Simulation summary

Calculations on Mo2SSe2Te in Pm with SevenNet-l3i5+D3(BJ) (machine-learned potential) yield an average volume per atom of 20.3 Å3/atom.

Calculations on Ba2SrO3 in Cmcm with DFT (PBEsol) yield a static dielectric constant κ of 22.0.